Calculated properties

| crystal | symmetry | case | measured | functional | remark | result |
|---|---|---|---|---|---|---|
| ordered Hf$_{0.5}$Zr$_{0.5}$O$_2$ | Cmmm | +2.25% shear strain between [100] and [001] | - | HSE06+BSE | - | binding energy of the lowest direct exciton 0.447 eV; refractive index at 589 nm with excitons 2.214 |
| La$_2$AsPO$_8$ | I-4 | -1% uniaxial strain along [100] | - | HSE06+BSE | doubtful | binding energy of the lowest direct exciton 1.033 eV; energy of the lowest bright exciton 5.592 eV; refractive index at 589 nm with excitons 1.931 |
| C$_6$H$_4$F$_8$N$_2$O$_6$ | P-1 | +0.8% biaxial strain in the (100) plane | - | G0W0+BSE | - | binding energy of the lowest direct exciton 5.333 eV; energy of the lowest bright exciton 7.129 eV; refractive index at 589 nm with excitons 1.459 |
| methane (CH$_4$) | I-43m | at 1.5 GPa | - | HSE06+BSE | - | binding energy of the lowest direct exciton 1.660 eV; energy of the lowest bright exciton 8.135 eV; refractive index at 589 nm with excitons 1.600 |
| β-tridymite silica | P6$_3$/mmc | +1.5% shear strain between [11-20] and [0001] | unstrained SiO2 (tridymite, P63/mmc): refractive index 1.47 (high-temperature form); unstrained SiO2 (α-quartz, P3121): exciton binding energy 0.6 eV (single crystal, approximate, absorption edge minus first exciton peak) | HSE06+BSE | - | binding energy of the lowest direct exciton 1.379 eV; refractive index at 589 nm with excitons 1.496 |
| SrSnV2O8 | P-3m1 | - | - | HSE06+BSE | - | binding energy of the lowest direct exciton 2.077 eV; energy of the lowest bright exciton 3.439 eV; refractive index at 589 nm with excitons 1.929 |
| RbKH$_2$S$_2$O$_6$ | P1 | +1.5% uniaxial strain along [001] | - | HSE06+BSE | - | binding energy of the lowest direct exciton 2.294 eV; energy of the lowest bright exciton 4.365 eV; refractive index at 589 nm with excitons 1.679 |
| Cs$_2$KSbF$_6$ | Fm-3m | - | - | HSE06+BSE | - | binding energy of the lowest direct exciton 1.524 eV; energy of the lowest bright exciton 3.981 eV; refractive index at 589 nm with excitons 1.718 |
| C6H16O14 | P-1 | - | - | G0W0+BSE | - | binding energy of the lowest direct exciton 1.197 eV; refractive index at 589 nm with excitons 1.602 |
| potassium niobate (KNbO$_3$) | P4mm | +5.4% shear strain between [110] and [001] | unstrained KNbO3 (Amm2): refractive index 2.2912 (single crystal, at 600 nm) | G0W0+BSE | - | binding energy of the lowest direct exciton 0.585 eV; energy of the lowest bright exciton 3.955 eV; refractive index at 589 nm with excitons 2.296 |
| trifluoroiodomethane (CIF$_3$) | Cmc2$_1$ | - | - | HSE06+BSE | - | binding energy of the lowest direct exciton 2.447 eV; energy of the lowest bright exciton 3.782 eV |
| As2SO5 | Cm | at 5 GPa | - | HSE06+BSE | - | binding energy of the lowest direct exciton 0.411 eV; energy of the lowest bright exciton 3.745 eV; refractive index at 589 nm with excitons 2.300 |